DFT results

According to GGA-PBEsol, Mg3Zn3S2Se4 [Cm, no. 8] (remark: without LO-TO splitting) has a highest optical phonon frequency at Γ of 345 1/cm.
At the PET-MAD-S 1.6 (machine-learned potential) level, HfNb2TaC4 [Pmmm, no. 47] (remark: without LO-TO splitting) shows a highest optical phonon frequency at Γ of 640 1/cm.
At the optB86b-vdW level, PbB2SO2F2 [Cm, no. 8] shows a CBM effective mass of 0.54 m_0.
According to DFT-LDA, MgCd4ZnSe6 [P3m1, no. 156] has a volume per atom of 26.3 A^3/atom.
According to r²SCAN, AlB2 [P6/mmm, no. 191] (-0.5% [0001] uniaxial strain) has a mean density of states in a window of roughly ±0.2 eV centred on E_F of 0.114 states/eV per atom, a strain energy of 0.299 meV atom⁻¹ and an axial stress under uniaxial loading (tensile positive) of -2.527 GPa.
According to r²SCAN, CsKNa2Te2 [P4mm, no. 99] has an a-axis length of 5.211 Å, a unit-cell parameter c of 8.449 Å, a density ρ of 3.425 g/cc, a mean NN distance of 3.357 Å and a mean separation ⟨d⟩ between sodium and its 4 closest neighbors of 3.149 Å.
At the GGA-PBEsol level, Li4SrSb2 [R-3m, no. 166] shows a volume per atom of 22.5 A^3/atom.
At the HSE level, Ba4Zn5Bi [C2/m] shows a mean density of states in a window of roughly ±0.4 eV centred on E_F of 0.618 states/eV per atom and a Γ-point frequency of the computational cell's topmost phonon branch of 167.6 1/cm.